Calculated properties

At the DFT (r2SCAN) level, one impact of a neutral 5 eV H atom on bare (0001) face of Ru (incident along the normal, aimed at a point 0.1 Å from the highest Ru atom, on a line that passes 0.10 Å from Ru at the top and 1.48 Å from Ru 2.0 Å below the top, slab at 0 K, at the moment of the greatest force on the projectile) (remark: not checked against measurements; one trajectory, not a mean; leaves out the loss to the electrons, which may be larger) shows a potential energy V (zero for the slab at rest with the projectile far away) of 4.93 eV.

At the r²SCAN with half a core hole level, an O atom (neighbours Ga at 1.86 Å (which has 4 O), Ga at 1.87 Å (4 O), Ga at 1.89 Å (5 O)) in amorphous Ga2O3 (defect-free, quenched sample 1, 1 eV broadening, energy scale calibrated to ZnO's measured peak) (remark: such values missed their lab check; a learned potential made the glass) shows an oxygen K-edge XAS onset (0.25 Mb cross-section threshold) of 533.22 eV, a center of gravity of the O K-edge absorption from 528 to 548 eV of 539.46 eV, a X-ray absorption peak energy Ep (O K edge, 1st of 3 peaks) of 536.8 eV, an energy of the 2nd of 3 maxima in the oxygen K-edge X-ray absorption spectrum of 539.8 eV and an O K-edge photoabsorption peak location (no. 3 of 3) of 547.3 eV.

At the DFT (r2SCAN) level, H interstitial defect in the vicinity of the monoclinic HfO₂(001)/a-SiO₂ interface (5.6 Å into the monoclinic HfO2 from interface 2, bonded to 1 O at charge +1, bonded to 3 Hf at charge -1) (remark: one site in one model; a metastable level in HSE06; the H stays a proton, with its electrons on the stack's own atoms; the same calculation in HSE06 missed its lab check) shows a CTL (+1/0) relative to the m-HfO₂ VBM of 4.50 eV.

According to RPBE//r²SCAN+rVV10, the reaction SiCl2(g) + Cl* → SiCl3* (insertion in a surface bond) at a surface Si atom on Cl-covered Si(001)-2×1, strained by −1.5% in its plane (2.29 nm² cell) (remark: not checked against measurements) has a forward reaction barrier from the adsorbed state of 0.90 eV, a transition-state energy relative to the separated reactants of 1.06 eV, a reverse activation energy of 1.20 eV and an overall barrier height, largest energy difference between any state and a later, higher one of 1.06 eV.

At the PBE0-D3(BJ)//ωB97X-D3(BJ) level, gaseous MoF(NH2) (name: amidofluoromolybdenum) (remark: not checked against measurements) shows an ionisation energy (vertical) of 8.07 eV, an ionization energy (adiabatic) of 7.71 eV and an EA_vert of 0.49 eV.

At the r²SCAN+rVV10 level, a C atom (bonded to 3 H and C; 2.3 Å above the adsorbate-free surface's top heavy atom) of intact adsorbed InEt3 on α-cristobalite SiO₂ (101) with silanol number αOH = 4.9 nm⁻² (single silanols) (coverage 0.61 per nm²) shows a d(C–H) of 1.10 angstrom and a bonded C–C distance of 1.53 angstrom.

At the r²SCAN+rVV10 level, Os/Os(0001), single adatom shows a nearest Os neighbor distance in the transition-state geometry of the most favorable hop of 2.35 angstrom, a saddle-point height over the outermost atom of the clean surface, lowest-energy hopping path of 1.84 angstrom, a Bader charge at the saddle point of the lowest-barrier hop of -0.11 e and an absolute value of the Hirshfeld-projected spin moment on the adatom, easiest-hop TS of 1.42 μ_B.

According to RPBE//r²SCAN+rVV10, the reaction In(OCH3)2* + F* + Si(CH3)3(OCH3)(g) → In(OCH3)3* + SiF(CH3)3(g) at a top In atom (originally bonded to 3 O and 3 F) on fluorinated bixbyite In₂O₃(111) with 3.4 F/nm² (1.78 nm² cell) (remark: not checked against measurements) has a reaction energy of the ligand uptake step of -0.14 eV.

According to r²SCAN+rVV10, a surface Al atom (bonded to 5 O; 1.5 Å below the adsorbate-free surface's top heavy atom) beside reacted SiMe2(NMe2)2 (split into C4H12NSi (on Al and O) and C2H6N (on Al)) on bare α-Al₂O₃ (0001) substrate (coverage 0.73 per nm²) (remark: other products may be lower) has a d_min(Al–O) of 1.81 angstrom and a longest Al–O bond length of 1.88 angstrom.

At the HSE06 (partly with r²SCAN force constants) + T-matrix and Boltzmann transport level, In on the Ga site in gallium(III) phosphide (neutral, 1e20 defects/cm³) (remark: the same calculation in r2SCAN missed its lab check) shows an avg. phonon-defect relaxation rate 1/τ_def (f = 0.5 THz) of 0.0051 ns⁻¹, an avg. phonon-defect relaxation rate 1/τ_def (f = 1 THz) of 0.11 ns⁻¹, an avg. phonon-defect relaxation rate 1/τ_def (f = 1.5 THz) of 1.1 ns⁻¹, an avg. phonon-defect relaxation rate 1/τ_def (f = 2 THz) of 14 ns⁻¹ and an avg. phonon-defect relaxation rate 1/τ_def (f = 3 THz) of 46 ns⁻¹.

At the RPBE level, a fully strained (unrelaxed in-plane) epitaxial Ir layer on W(110) (remark: the same calculation in r2SCAN+rVV10 missed its lab check on wetting) shows a wetting energy per atom for monolayer 1 (relative to unstrained bulk metal, negative if wetting is favorable) of -0.64 eV, a layer-resolved formation energy per atom, ML 2, relative to unstrained bulk metal of 0.55 eV, a layer-resolved formation energy per atom, ML 3, relative to unstrained bulk metal of 0.26 eV, an energy per unit area to cover the bare substrate with one monolayer taken from the bulk metal of -1.41 J/m^2, a cohesive energy per atom of the first monolayer on the substrate, including film–substrate bonding, vs. free atoms (positive = bound) of 7.17 eV and a burial energy per atom of the first monolayer, below the substrate's top layer of 0.71 eV.

At the DFT (r2SCAN) level, Ir on In's site in zinc-blende InP in F-43m (net spin 2 μB at charge 0 and 3 μB at charge -1) (remark: the spin is unsure; such barriers missed their lab check, and real ones can be far lower) shows a classical electron trapping barrier from configuration-coordinate potential energy curves, defect charge 0 before capture of 0.00 eV, a nonradiative electron capture barrier in the Marcus approximation, charge state 0 before capture of 0.00 eV and an Eb (Marcus), hole capture, q = -1 of 0.91 eV.

According to G0W0@r²SCAN + r²SCAN relaxation energies, the Cl interstitial in monoclinic ScAl₇N₈ in Cm (an ordered alloy) (remark: a lower state may be missing; not converged with the cell's size; the host's gap may be too narrow; not checked against measurements) has an ε(0/-) − Ev of 3.17 eV.

At the DFT (PBEsol) level, chromium replacing aluminum at the pure edge (1/2)⟨110⟩ dislocation in cubic aluminum in Fm3̄m (Burgers vector 1/2⟨110⟩, line along ⟨112⟩, glide plane (111), one defect per 9.8 Å of line) (remark: the same calculation in r2SCAN missed its lab check) shows a segregation energy to the dislocation, sign chosen so that positive means attraction of 0.09 eV.

According to scalar-relativistic ωB97M-V, an isolated Sc⁰–Ag⁰ atom pair (lowest electronic state found, head-on collision, by centre-of-mass energy) (remark: not checked against measurements) has a closest-approach distance at 1 eV of 2.034 angstrom, a closest-approach distance at 3 eV of 1.862 angstrom, a closest-approach distance at 10 eV of 1.597 angstrom, a closest-approach distance at 30 eV of 1.337 angstrom, a closest-approach distance at 100 eV of 1.052 angstrom and a closest-approach distance at 300 eV of 0.816 angstrom.

At the PBE0-D3(BJ)//ωB97X-D3(BJ) level, the gas-phase dissociation GaMe2(CF3) → GaMe(CF3) + CH3 (remark: not checked against measurements) shows a dissociation energy at 0 K of 3.17 eV.

At the ωB97M-V//ωB97X-D3(BJ) level, gaseous MoCl(OMe) (name: chloro(methoxo)molybdenum) shows an E(triplet) − E(quintet) of 0.44 eV.

According to ωB97X-D3(BJ), the reactant complex of the gas-phase ligand exchange Ta((CH3)3CN)(N(CH3)2)3 + AlH3 → TaH((CH3)3CN)(N(CH3)2)2 + AlH2(N(CH3)2) (singlet) has a S − ΣS(free reactants) at 298 K, 1 bar of -166.2 J/(mol K), a Ta···Al separation in the additional bonding contact between the reactants of 2.87 angstrom, a Mayer bond order (MBO) of the additional Ta–Al bond linking the reactants of 0.28, a N···Al separation in the additional bonding contact between the reactants of 1.89 angstrom, a Mayer bond order (MBO) of the additional N–Al bond linking the reactants of 0.75 and a net Hirshfeld charge on the first reactant moiety of 0.23 e.

At the r²SCAN+rVV10//rev-vdW-DF2 level, CH₃(ads) on Ir(211) (remark: the same calculation in rev-vdW-DF2 missed its lab check on binding energies) shows a ΔG_ads (harmonic approximation, 200 °C, 10 Pa) of -1.51 eV, a ΔG_ads (harmonic approximation, 300 °C, 10 Pa) of -1.27 eV and a ΔG_ads (harmonic approximation, 400 °C, 10 Pa) of -1.03 eV.

At the r²SCAN molecular dynamics level, one impact of a neutral 36 eV Ar atom on graphite(0001) slab (incident along the normal, aimed at a point 0.1 Å from the middle of the widest gap between the top atoms, on a line that passes 1.32 Å from C at the top and 1.36 Å from C at the top, slab at 0 K) (remark: one trajectory, not a mean) shows a kinetic energy of the atoms remaining in or on the target in the last MD frame (198 fs) of 15.37 eV, a change in potential energy ΔU at the end of the trajectory, t = 198 fs of 9.20 eV and an E_diss (damping into the surrounding solid, end of the 198 fs run) of 7.43 eV.

According to r²SCAN + Boltzmann transport with a constant mean free path, LuNiGe3 in Cmmm (r2SCAN structure, axes c < a < b) (remark: this method missed its lab check; a component's sign depends on the scattering that is assumed; the bands' parts of the mean Hall coefficient nearly cancel, so unequal scattering could change even its sign; so anisotropic that a polycrystal's value can lie far from the mean) has an ordinary Hall coefficient R0 at 295 K in a weak field parallel to a (negative for electron-like carriers) of -0.629 ×10⁻¹⁰ m³/C, an ordinary low-field Hall coefficient RH for B ∥ b at 295 K (negative for electrons) of 4.38 ×10⁻¹⁰ m³/C, an ordinary weak-field Hall coefficient at 295 K with the field along the c axis (negative for electron-like carriers) of -2.26 ×10⁻¹⁰ m³/C and a direction-averaged ordinary low-field Hall coefficient RH at 295 K (negative for electrons) of 0.498 ×10⁻¹⁰ m³/C.

According to LAK on r²SCAN geometries, an O atom (bonded to 4 In; 3.12 Å from the defect) at an O vacancy (charge 0; the missing O was bonded to 1 In, 1 Ga and 1 Zn; nearest metals Zn at 1.5 Å, Ga at 1.7 Å, In at 2.1 Å, Ga at 2.9 Å and Zn at 3.5 Å) in amorphous indium gallium zinc oxide with an atomic ratio of In:Ga:Zn = 2:1:1 (remark: such values missed their lab check; a learned potential made the glass) has an electric quadrupole coupling constant C_Q of the O-17 nucleus of 2.44 MHz.

According to scalar-relativistic r²SCAN, an isolated Zn⁰–Br⁰ atom pair (lowest electronic state found) has a HOMO level at 0.6 Å separation of -2.22 eV, a HOMO level at 0.7 Å separation of -2.36 eV, a HOMO level at 0.8 Å separation of -2.41 eV, a HOMO level at 0.9 Å separation of -2.77 eV, a HOMO level at 1 Å separation of -3.19 eV and a HOMO level at 1.1 Å separation of -3.59 eV.

According to r²SCAN+rVV10, Mo(NtBu)2(NMe2)2 adsorbed on bare Cu(111) (coverage 0.67 per nm², intact) has a shortest interfacial N-Cu bond, adsorbate N to substrate Cu of 2.09 angstrom, a largest change in Mo-N bond length on adsorption of 0.097 angstrom and a largest change in C-N bond length on adsorption of 0.036 angstrom.

According to rev-vdW-DF2, SiHCl* ⟶ SiCl* + H* at the Si-terminated (011) facet of RhSi (MnP structure type, lattice constants b < a < c) has a Si–H distance in the transition state, breaking bond of 1.99 angstrom, an abs(ν_imag) at the TS, rigid slab of 179 cm^-1, a total net Bader charge of the adsorbed species in the TS geometry of 0.17 e and a ZPE correction to the forward barrier of -0.08 eV.

According to DFT (r2SCAN), an ordered substitutional alloy with Al occupying 1/6 of the Ga sites in gallium(III) nitride in P6₃mc (wurtzite structure, neutral Ga5AlN6 cell of symmetry P31m, in tension along [0001], other stresses relaxed) has a Ga-N bond length (most elongated bond of this type) under a tensile strain of 12.5% of 2.188 angstrom, a Ga-N bond length (most elongated bond of this type) under a tensile strain of 13.6% of 2.233 angstrom, a Ga-N bond length (most elongated bond of this type) under a tensile strain of 15% of 2.301 angstrom and a Ga-N bond length (most elongated bond of this type) under a tensile strain of 17.5% of 2.605 angstrom.

According to r²SCAN with semicore states, an In atom (bonded to 6 O at 2.09 to 2.28 Å) in amorphous In-Ga-Zn oxide (In:Ga:Zn = 4:2:3) (defect-free, quenched sample 5) (remark: such values missed their lab check, which had only other elements; a learned potential made the glass) has a ¹¹⁵In quadrupole coupling C_Q (eQV_zz/h) of 191 MHz.

According to ωB97M(2)//PBE0-D3(BJ), the gas-phase reaction Ta(NtBu)(NEt2)3 + H2O → Ta(NtBu)(NEt2)2(OH) + HNEt2 (remark: not checked against measurements) has a heat of reaction at 298 K (ΔH, negative if exothermic) of -45.7 kJ/mol.

According to r²SCAN+rVV10, dysprosium-doped tetragonal Hf₀.₅Zr₀.₅O₂ (space group P42/nmc) with Dy on 12.5% of its cation sites and compensating vacancies on 3.12% of its O sites (stress-free, one quasi-random Hf14Zr14Dy4O62 cell) (remark: this method missed its lab check; the tetragonal cell is distorted, and is tetragonal only on average; nearer to cubic than to tetragonal) has an orientationally averaged static dielectric constant, clamped cell of 29.7, a smallest principal component of the clamped static dielectric tensor of 25.1, an intermediate principal component of the static permittivity tensor (clamped) of 31.1 and a highest principal component of the static clamped-strain permittivity of 32.8.

At the ωB97M-V//ωB97X-D3(BJ) level, the gas-phase dissociation Ni(OH)(Me-amd)⁺ → Ni(Me-amd) + OH⁺ (Me-amd: N,N'-dimethylacetamidinato) (remark: not checked against measurements; a ground state's spin is unsure) shows a 0 K dissociation energy of 9.35 eV.

At the r²SCAN+rVV10 level, an O atom (bonded to C; accepting an H bond from O) of gaseous 2,2,6,6-tetramethyl-3,5-heptanedione (enol) (Hthd) (isolated molecule) shows a d(O–C) of 1.25 angstrom and a H···A distance as acceptor A in O–H···A of 1.49 angstrom.

According to ωB97M-V/SMD//B3LYP-D4, the aqueous reaction in which water, with the aid of HF, breaks the Si-Br bond on post-halogen-etch silicon (modeled as the cluster Si(SiH₃)₃-Br) (3 further explicit waters, etchant at 1 mol/L, an alternative to the lowest path found, direct path with no adduct) (remark: this method missed its lab check) has a largest free energy barrier at 25 °C measured from the reactants or any preceding minimum of 56.4 kJ/mol.